Computed values

Within HSE06 on r2SCAN geometries, an O atom (bonded to 1 Ga and 3 Zn; 3.59 Å from the defect) at interstitial H (charge +1; as a hydroxyl; nearest metals Zn at 2.5 Å, Ga at 2.5 Å, Zn at 2.6 Å, Zn at 2.9 Å and Zn at 3.1 Å) in a-GaZnO (Ga:Zn = 1:2) (remark: such values missed their lab check; a learned potential made the glass; the sign means little, as η is near 1) is found to have a ¹⁷O C_Q of -3.03 MHz. The reaction O-H* + SnCl4 → O-SnCl3* + HCl (first ligand exchange) on α-cristobalite SiO2(101) with 4.9 single silanols per nm² (1.63 nm² cell) was studied in transition-state theory on HSE06-D3(BJ)//r2SCAN+rVV10 with a CCSD(T) cluster correction (remark: r2SCAN+rVV10 missed its lab check on barriers), where its base-10 logarithm of the forward reaction rate constant (s⁻¹) from the adsorbed complex at 300 °C equals 4.4 and its base-10 logarithm of the forward reaction rate constant (s⁻¹) from the adsorbed complex at 400 °C equals 5.5. Within r2SCAN meta-GGA, orthorhombic iridium monosilicide (IrSi) (Pnma, #62) (structure type MnP, lattice parameters b < a < c, [010] tensile test under uniaxial stress conditions) is found to have a transverse strain ε⊥ orthogonal to [100] and the load under an applied tensile strain of 15% of -6.9 %. Within ωB97M-V//ωB97X-D3(BJ), the gas-phase oxygen transfer Rh(hfac)(CO) + N2O → RhO(hfac)(CO) + N2 (hfac: hexafluoroacetylacetonate) is found to have an Eckart-barrier tunneling enhancement factor at the highest saddle point of the singlet route at 100 °C of 1.5, an Eckart-barrier tunneling enhancement factor at the highest saddle point of the singlet route at 200 °C of 1.3, an Eckart-barrier tunneling enhancement factor at the highest saddle point of the singlet route at 300 °C of 1.2 and an Eckart-barrier tunneling enhancement factor at the highest saddle point of the singlet route at 400 °C of 1.1. A surface O atom (bonded to 3 La, and to Al of the adsorbate; 0.3 Å below the adsorbate-free surface's top heavy atom) beside the adsorbed product of the step O-AlMeCl* + H2O → O-AlCl(OH)* + CH4 (earlier: AlMe2Cl monomer binds at O-H and loses Me as CH4) on hydroxylated hexagonal La2O3(0001), with 10.0 OH per nm² (coverage 0.83 per nm²) was studied in PBEsol ΔSCF on r2SCAN+rVV10 geometries (remark: its lab check passed, but had no case like this; one of several forms of this termination; the surface is metastable, as it has a lower form; the product may have lower forms; a little less sure, as it converged slowly), where its BE(O 1s) relative to E_vac of the surface prior to adsorption (single-line experimental calibration) equals 532.98 eV. Within rev-vdW-DF2, the reaction TiCpCl3* → Ti(cyclo[CCHCHCHCH])Cl3* + H* on Al-terminated γ-TiAl(110) precovered with 7.3 CH3 per nm² (periodic surface cell of 1.37 square nanometres) (remark: this method missed its lab check on clean surfaces' barriers; the barrier may be too high, as the path starts above the reactants' lowest state; the surface itself rearranges; counts from the reactant's rearranged layer; the top may be too high, as its layer is in a higher form than the reactant's; a lower path, on which other bonds change too, may exist) is found to have a TS energy vs. gas-phase reactant of 1.70 eV and a transition-state energy relative to that on the clean surface, both referenced to the gas phase of 1.58 eV. Within HSE06-D3(BJ)//r2SCAN+rVV10, the reaction S (adatom) + Si (top layer) → S (top layer) + Si (adatom) (an adatom's exchange into the top layer) on clean strained Si(001)-(2×1), ε∥ = +3.0% (2.51 nm² simulation cell) (remark: not checked against measurements; a bare dimer is flat rather than buckled in some state; on this stretched face a flat dimer may be lower) is found to have a reaction energy of 1.45 eV and a ΔEr (product at best site found) of 0.96 eV. A vacancy on the aluminum sublattice paired with oxygen at the nitrogen position in wurtzite aluminum nitride (P6₃mc, #186) (Cs geometry, charge q = 0) was studied in PBEsol at r2SCAN's lattice (remark: the ground state's spin is unsure), where its interatomic distance d_O–Al from the defect O, averaged over 3 adjacent Al atoms equals 1.825 angstrom. The ligand transfer F* + HfCl4 → Cl* + HfFCl3, which hands Cl to a top La atom (originally bonded to 9 F) on LaF₃(0001) (in-plane supercell area: 1.33 nm2) was studied in transition-state theory on r2SCAN+rVV10 (remark: this method missed its lab check on barriers; a higher saddle may lie on the way; a lower path may exist; the products lie above the transition state), where its log10 of the surface reaction rate constant in s⁻¹ at 150 °C, from the adsorbed state equals 6.1, its log10 of the surface reaction rate constant in s⁻¹ at 250 °C, from the adsorbed state equals 7.4 and its log10 of the surface reaction rate constant in s⁻¹ at 350 °C, from the adsorbed state equals 8.3. Within TASK on r2SCAN geometries, AlAs (F-43m) with Si replacing 1.56% of the Al atoms (3.4×10²⁰ cm⁻³) (periodic charge-neutral doping, pristine r2SCAN lattice constants, SOC not included) (remark: not checked against measurements) is found to have a penetration of the Fermi level into the conduction band of 0.206 eV. Within r2SCAN molecular dynamics, the recoil ejection of MoO2 from the surface of O-doped ML MoS₂, 2.9 nm⁻² of O on S sites (E_kick = 19.18 eV away from the surface along its normal, on MoO₂ as a whole incl. bridging ligands, single run, 4 Mo-S and 4 O-Mo anchoring bonds, Mo 1.66 Å below the topmost atom, 1.40 nm² cell, 0 K) is found to have a max. displacement in the slab as the MoO₂ group gets clear of 1.30 angstrom. Within r2SCAN meta-GGA, Sb diffusion in bulk Rh (remark: this method missed its lab check) is found to have a Q = E_f + Em (E_f = 0 if no defect must form) of 3.36 eV. Within HSE06 on r2SCAN+rVV10 geometries, a free-standing (110) film of 8 cation layers cut from tetragonal (P42/nmc) HfO2 (indexed on a 3.6 × 3.6 × 5.2 Å cell, with 2 H2O taken up on each face per 26 Å² cell) (remark: not checked against measurements; the bare film is only metastable; it may have no barrier to the lower form; sensitive to the arrangement of H; only metastable) is found to have an IP − IP_bare (each from the bulk valence band edge and averaged over both faces) of -2.25 eV. An ordered monolayer of the carboxylic acid C5H10O2 (R-COOH → RCOO* + ½ H2, R = butyl) on pristine (111) facet of Pd (areal density 3.81 nm⁻², 1-molecule supercell) was studied in rev-vdW-DF2 (remark: this kind of calculation missed its lab check; r2SCAN+rVV10's magnetism here may be an artefact; such tilts were far too large), where its inclination of the molecular tails to the surface normal equals 73 degrees. gaseous Sn(dmamp)2 (name: bis(1-dimethylamino-2-methyl-2-propoxo)tin) was studied in binary-encounter-Bethe (BEB) theory on G0W0 levels//ωB97X-D3(BJ) (remark: not checked against measurements), where its total electron ionization cross section at 8 eV equals 0.174 Å², its total electron ionization cross section at 10 eV equals 1.17 Å², its total electron ionization cross section at 12 eV equals 2.99 Å², its total electron ionization cross section at 15 eV equals 7.85 Å², its total electron ionization cross section at 20 eV equals 18.6 Å² and its total electron ionization cross section at 30 eV equals 34.0 Å². Within r2SCAN meta-GGA, an O atom (bonded to 2 In and 1 Ga; 2.43 Å from the defect) at an O vacancy holding one H (charge -1; as H on metal; the missing O was bonded to 2 In and 1 Ga; nearest metals In at 1.9 Å, In at 1.9 Å, Ga at 1.9 Å, In at 3.3 Å and Ga at 3.5 Å) in a-InGaO (In:Ga = 1:2) (remark: not checked against measurements; a learned potential made the glass; metals trap two of the electrons, and in HSE06 such forms are almost never as stable as charge +1; without the cell's charged background, about 0.2 eV higher per unit of positive charge; with the core hole its sign may differ) is found to have an initial-state O 1s core-level shift (CLS) from the mean O binding energy in the defect-free film of -0.12 eV and an O 1s binding energy shift in the initial-state approximation, relative to the same atom without the defect of 0.02 eV. An O atom (bonded to 1 In, 2 Ga and 1 Zn; 3.19 Å from the defect) at interstitial H (charge -1; as H on metal; nearest metals Zn at 1.9 Å, In at 1.9 Å, Zn at 2.2 Å, Zn at 2.5 Å and Zn at 3.2 Å) in a-In–Ga–Zn–O with cation ratio In:Ga:Zn = 1:1:4 was studied in r2SCAN meta-GGA (remark: such values missed their lab check; a learned potential made the glass; usually not the lowest form at this charge; includes a lasting rearrangement of the glass), where its ¹⁷O C_Q equals 2.76 MHz and its EFG asymmetry parameter η equals 0.12. Within HSE06 at r2SCAN's lattice, yttrium at the hafnium position paired with a silicon-on-hafnium antisite in hafnon (hafnium silicate) (C1-symmetric defect with net charge -2) is found to have an interatomic distance d_Si–O from the defect Si, averaged over 3 adjacent O atoms of 1.724 angstrom. Within harmonic transition-state theory on RPBE//rev-vdW-DF2, the reaction CH3CH2I* → C2H5* + I* on Mo(110) precovered with 10.7 CO per nm² (1.12 nm² cell) is found to have a log10(k_rev/s⁻¹) at 300 °C, per site at unit coverages of 4.9 and a log10 of the reactive sticking probability at 300 °C, assuming no blocking by the layer of -28.0. Within HSE06 on r2SCAN geometries, a Zn atom (bonded to 4 O; 1.64 Å from the defect) at an O vacancy (charge +2; the missing O was bonded to 1 In and 3 Zn; nearest metals Zn at 1.6 Å, Zn at 2.2 Å, Zn at 2.2 Å, In at 3.2 Å and In at 3.3 Å) in a-InZnO (In:Zn = 1:2) (remark: such values missed their lab check; a learned potential made the glass; includes a lasting rearrangement of the glass) is found to have a ⁶⁷Zn quadrupole coupling C_Q (eQV_zz/h) of 23.7 MHz. A surface Ta atom (bonded to 4 N, and to N of the adsorbate; 0.5 Å below the adsorbate-free surface's top heavy atom) beside intact adsorbed W(NtBu)2(NMe2)2 on distorted cubic TaN(100) without adsorbates (adsorbed at an areal density of 0.65/nm²) was studied in r2SCAN ΔSCF on r2SCAN+rVV10 geometries (remark: its lab check passed, but had no case like this; the thin slab distorts; the surface is metastable, as it has a lower form; the slab is probably too thin, so it may be 0.4 eV off; its calibration, in a metal, may not carry over; at best metastable, as a reacted form is lower; a bond of the surface opens), where its Ta 4f7/2 binding energy (referenced to the Fermi level, calibrated to one measured line) equals 23.49 eV. An ordered monolayer of the thiol C18H38S (R-SH → RS* + ½ H2, R = octadecyl) on bare RuAl(110) surface (areal density 3.19 nm⁻², 2-molecule supercell) was studied in rev-vdW-DF2 (remark: not checked against measurements; r2SCAN+rVV10's magnetism here may be an artefact), where its average reaction energy per adsorbate (uncoated surface and gas as reference, negative = favourable) equals -3.60 eV, its area-normalized reaction energy with respect to the uncoated substrate and the vapor (negative values favorable) equals -11.5 eV/nm² and its WF of the uncoated surface equals 4.96 eV. Magnesium atoms randomly occupying copper lattice sites in cubic copper (Cu) (Fm3̄m, #225) (defect-to-lattice-site ratio 25.0:100) was studied in LDA on PBEsol geometries (remark: the lattice partly rebuilt itself on relaxing; a cell changed shape, which a film might not allow), where its g(EF), electronic density of states per atom at the Fermi level equals 0.32 states/(eV atom). Within HSE06 hybrid DFT, phosphorus in an interstitial position in cubic aluminum arsenide (remark: a lower state may be missing; the guest may have taken a host atom's site; a charge may not be stable; a further charge may be stable; this method missed its lab check) is found to have a most positive stable charge state of 3 e. the gas-phase protolysis Ta((CH3)3CN)(N(CH3)2)3 + CH3OH → Ta((CH3)3CN)(N(CH3)2)2(CH3O) + HN(CH3)2 was studied in transition-state theory with Eckart tunneling on ωB97M-V//ωB97X-D3(BJ) (remark: this method missed its lab check on rates; overstated, as the saddle lies below the reactants), where its log10(k∞/k_coll) at 100 °C equals -2.9, its log10(k∞/k_coll) at 200 °C equals -3.5, its log10(k∞/k_coll) at 300 °C equals -3.8 and its log10(k∞/k_coll) at 400 °C equals -4.1. Pt substituting for Hf at the I2 intrinsic stacking fault on (0001) in hexagonal hafnium (Hf) (P6₃/mmc, #194) was studied in r2SCAN meta-GGA (remark: this method missed its lab check; a lower structure may be missing), where its change in fault energy per 1% of sites, estimated for a dilute random solid solution equals -21.0 mJ/m². Within HSE06 on r2SCAN geometries, an H atom (neighbours Zn at 1.85 Å (which has 3 O), In at 1.90 Å (4 O); nearest O at 2.71 and 2.71 Å) at an O vacancy holding one H (charge +1; as H on metal; the missing O was bonded to 1 In, 1 Ga and 2 Zn; nearest metals In at 2.0 Å, Zn at 2.1 Å, Zn at 2.3 Å, Ga at 2.5 Å and In at 3.6 Å) in amorphous In-Ga-Zn oxide (In:Ga:Zn = 3:2:1) (remark: such values missed their lab check, which had only other elements; a learned potential made the glass; includes a lasting rearrangement of the glass) is found to have a quadrupolar coupling C_Q(²H) of 0.044 MHz and an EFG asymmetry parameter η of 0.23. F⁻-induced Ge-H bond rupture in the Ge(SiH₃)₃-H cluster of SiGe, with NH₄⁺, in water (microsolvated by 3 additional H2O, c(preassociated etchant) = 1 mol/L, direct path without an adduct) was studied in ωB97M-V/C-PCM//B3LYP-D4 (remark: this method missed its lab check; the change with temperature is unreliable; ωB97M-V's barriers for Ge and SiGe are far above those from measured etch rates), where its per-bond log10 TST rate (rate in s⁻¹) for 1 M preassociated etchant at T = 80 °C equals -11.7. Within RPBE//r2SCAN+rVV10, the reaction Mg* + 2 F* + 2 HI(g) → Mg vacancy + MgI2(g) + 2 HF(g) at a top Mg atom (originally bonded to 5 F) on MgF2(110) (1.58 nm² cell) (remark: r2SCAN+rVV10 missed its lab check on which materials etch) is found to have an overall reaction energy, normalised to the number of atoms removed of 3.89 eV. Within RPBE + harmonic transition-state theory on rescaled r2SCAN geometries and vibrations, P migration by the interstitial mechanism in Ti (P63/mmc) (in the fastest direction, within the (001) plane, under 1 bar each of PH3 and H2, as if the solution stayed dilute and no compound formed) (remark: not checked against measurements; reaching this path from the most stable site may cost more; beyond the dilute limit, so only a formal value) is found to have a common logarithm of the permeability coefficient in atoms per metre per second at 100 °C of 25.1, a common logarithm of the permeability coefficient in atoms per metre per second at 400 °C of 24.4 and a common logarithm of the permeability coefficient in atoms per metre per second at 800 °C of 24.3. The etch step (*Ge)(*Si)GeF2 + HF(g) → (*Ge)GeF3 + *SiH (HF breaking the Ge-Si back bond; once the site has reacted with 1 HF) on Si₀.₅Ge₀.₅(100)-(2×1):H (one H per dimer atom) (at the Ge coordinated before reaction to two F (1.75, 1.77 Å), one Si (2.39 Å) and one Ge (2.43 Å), the 2.39 Å bond breaking, 1.22 nm² cell) was studied in HSE06-D3(BJ)//r2SCAN+rVV10 (remark: not checked against measurements; one random arrangement of the alloy), where its adsorption energy of the pre-reaction complex (negative if exothermic) equals -0.37 eV and its reaction energy from separated reactants to product equals -0.10 eV. Within HSE06 hybrid DFT, interstitial He in zinc-blende GaP (F-43m) (in the lowest form on its migration path) (remark: not checked against measurements) is found to have a relaxation volume in charge state 0 of 4.2 Å3.